DFT results

Q: What does r2SCAN give for AsSeI (space group P21/c)?
A: The formation energy from the elements is -0.18 eV atom⁻¹.